Simulation summary

* Au5Hf in P-62m: PET-OMat-S (machine-learned potential) (remark: without LO-TO splitting) highest phonon wavenumber at q = 0 (without LO–TO splitting) 133 cm^-1
* NiMg2Si in P63/mmc: MACE-MPA-0 (machine-learned potential) (remark: without LO-TO splitting) highest phonon wavenumber at q = 0 (without LO–TO splitting) 339 cm^-1